Calculated properties

| crystal | symmetry | case | functional | remark | result | experimental value |
|---|---|---|---|---|---|---|
| GeSe3 | #11 | - | MS2 | - | density of states within about 0.2 eV of the Fermi energy 0.045 states/eV per atom | - |
| Zr2N2Te | P-3m1 | -0.75% uniaxial strain along [11-20] | PBEsol | - | density of states within about 0.2 eV of the Fermi energy 0.138 states/eV per atom; E_strain 0.528 meV/atom; σ_uniaxial (tensile > 0) -1.274 GPa | - |
| MnPd2 | #63 | on the lattice of MnFe2 | r2SCAN | - | density of states within about 0.2 eV of the Fermi energy 1.017 states/eV per atom; spin polarisation near the Fermi level 44.76 %; highest spin magnetic moment among all atomic sites 3.205 μ_B | unstrained MnPd2 (orthorhombic, Pnma): ordered moment 4 μB (powder, for Mn, sample with 32 at% Mn, neutron diffraction) |
| TaTiW2 | #225 | - | HSEsol | - | density of states within about 0.2 eV of the Fermi energy 0.934 states/eV per atom; ⟨v_F⟩ 6.752 10⁵ m/s | - |
| Pt2PdCo3 | P3m1 | - | r²SCAN+rVV10 | - | density of states within about 0.2 eV of the Fermi energy 0.854 states/eV per atom; spin polarisation near the Fermi level -62.42 %; highest spin magnetic moment among all atomic sites 2.167 μ_B | - |
| Ta5W2 | #12 | - | vdW-DF-cx | - | density of states within about 0.2 eV of the Fermi energy 0.926 states/eV per atom | - |
| ScBiFe2O6 | R3 | no spin | r2SCAN | - | density of states within about 0.2 eV of the Fermi energy 0.772 states/eV per atom; energy relative to the ferromagnetically initialized state 1193 meV per Fe atom | - |
| Co4Ni4N | #139 | +2.4% uniaxial strain along [001] | PBEsol | - | density of states within about 0.2 eV of the Fermi energy 1.380 states/eV per atom; spin polarisation near the Fermi level -60.29 %; highest spin magnetic moment among all atomic sites 1.254 μ_B; E_strain 4.417 meV/atom; σ_uniaxial (tensile > 0) 6.066 GPa | - |
| CoAu2In2 | P3m1 | - | OFR2 | - | density of states within about 0.2 eV of the Fermi energy 0.600 states/eV per atom; spin polarisation near the Fermi level -37.27 %; highest spin magnetic moment among all atomic sites 1.268 μ_B | - |
| BaTiSe3 | P63/mmc | +2% uniaxial strain along [0001], other dimensions held | rMS-RPBEl | doubtful | density of states within about 0.2 eV of the Fermi energy 0.227 states/eV per atom | - |
| TiZr2C2 | #71 | +3% biaxial strain in the (001) plane | WC | - | density of states within about 0.2 eV of the Fermi energy 0.532 states/eV per atom | - |
| CoRuNi4Zn2C2 | I4/mmm | - | SCAN | - | density of states within about 0.2 eV of the Fermi energy 0.513 states/eV per atom | - |
| FeNiCu2 | #99 | - | LDA | - | density of states within about 0.2 eV of the Fermi energy 0.699 states/eV per atom; ⟨v_F⟩ 3.756 10⁵ m/s; spin polarisation near the Fermi level -33.81 %; highest spin magnetic moment among all atomic sites 2.228 μ_B; MAE (positive for easy axis) 0.038 meV/atom; uniaxial magnetocrystalline anisotropy constant K_u (positive for easy axis) 0.566 MJ/m³ | - |
| Ti2Ag2CoCuAl2 | #115 | on the lattice of Ti2Rh2CoCuAl2 | HSE06 | - | density of states within about 0.2 eV of the Fermi energy 0.373 states/eV per atom | - |
| V2MoGe2 | #127 | +2% biaxial strain in the (110) plane, other dimensions held | HSEsol | - | density of states within about 0.2 eV of the Fermi energy 0.542 states/eV per atom; E_strain 16.05 meV/atom; mean in-plane stress (negative in compression) 8.788 GPa | - |
| Ni3Ir | #71 | - | r2SCAN | - | density of states within about 0.2 eV of the Fermi energy 1.574 states/eV per atom; ⟨v_F⟩ 2.205 10⁵ m/s | - |
| Cu4Al3 | #146 | - | PBEsol | - | density of states within about 0.2 eV of the Fermi energy 0.269 states/eV per atom; ΔE relative to Immm 32.91 meV/atom | - |
| Ti2Fe2In | #127 | - | LDA | - | density of states within about 0.2 eV of the Fermi energy 0.946 states/eV per atom; spin polarisation near the Fermi level -19.29 %; highest spin magnetic moment among all atomic sites 1.464 μ_B | - |
| CeNi2P2 | #139 | +0.8% biaxial strain in the (100) plane | r2SCAN | doubtful: the average over energy may be far from the value at the Fermi level itself, and can even change the other way | density of states within about 0.2 eV of the Fermi energy 0.965 states/eV per atom | - |
| Mn2InN | #194 | - | PBEsol | not the ground state | density of states within about 0.2 eV of the Fermi energy 0.870 states/eV per atom; spin polarisation near the Fermi level -21.72 %; Hill-averaged shear modulus G_H 78.80 GPa; Hill Young's modulus E_H 200.3 GPa; elastic stiffness constant C11 263.4 GPa; elastic stiffness constant C12 108.1 GPa | - |
| HfTi4MoSi4 | #83 | +2.4% uniaxial strain along [110] | OFR2 | - | density of states within about 0.2 eV of the Fermi energy 0.467 states/eV per atom | - |
| MoPt3Co2 | #187 | - | LAK | - | density of states within about 0.2 eV of the Fermi energy 0.875 states/eV per atom; spin polarisation near the Fermi level -39.23 %; highest spin magnetic moment among all atomic sites 2.207 μ_B | - |
| Zr2Ta3NbN2 | #99 | +1.6% biaxial strain in the (001) plane | PBEsol+SOC | - | density of states within about 0.2 eV of the Fermi energy 0.632 states/eV per atom | - |
| Pt3Cu3Ga2 | #47 | on the lattice of Ag3Cu3Ga2 | optB86b-vdW | - | density of states within about 0.2 eV of the Fermi energy 0.273 states/eV per atom | - |